Simulation summary

1. Rb2PtSe2 (Immm), on the lattice of Rb2PtS2: r2SCAN theoretical Eg^dir 1.976 eV
2. CaSn2S3 (P-3m1): r2SCAN theoretical Eg^dir 0.685 eV
3. rhombohedral RbN3 (R-3m), fixed KN3 cell: PBEsol theoretical Eg^dir 4.400 eV
4. trigonal Zn2OCl2 (P-3m1): M06-SX theoretical Eg^dir 3.565 eV